{"formula": "USbTe", "sg": "P4/nmm, no. 129", "case": "neutral H interstitial (H_i), 24-atom supercell", "xc": "PBEsol", "largest displacement magnitude among host-lattice atoms [angstrom]": 0.178}
{"formula": "NaAgV2O4F4", "sg": "P2/c, no. 13", "case": "neutral Cu interstitial (Cu_i), 48-atom supercell", "xc": "r2SCAN", "largest displacement magnitude among host-lattice atoms [angstrom]": 0.298}